DFT results

Co3In2O8 in C2/m by r2SCAN => lattice parameter along the a axis 10.37 Å, b lattice parameter 5.723 Å, c lattice constant 4.834 Å
CsNa2SbSe4 in No. 121, substitutional As on the Se site, sublattice concentration 1/16 by HSE06 => lattice parameter along the a axis 7.704 Å, c lattice constant 9.343 Å, mean distance between the dopant and the closest atom 2.547 Å, change in average atomic volume 0.537 %